## (-111)-oriented monoclinic ZrO2 after surface hydroxylation (4.5 × 10¹⁴ OH/cm² in bridging sites), surface Zr atom (bonded to 6 O, and to Cl of the adsorbate; 1.6 Å below the adsorbate-free surface's top heavy atom; one of 2 alike) beside the adsorbed product of the step O-H* + SiCl4 → O-SiCl3* + HCl, surface concentration Γ = 0.75 nm⁻²
HSE06 ΔSCF on r2SCAN+rVV10 geometries results
remark: its lab check passed, but had no case like this; the product may have lower forms; less sure for a transition metal in a compound
zirconium 3d5/2 core-electron binding energy shift (ΔCEBE) from the same level in the substrate: -0.01 eV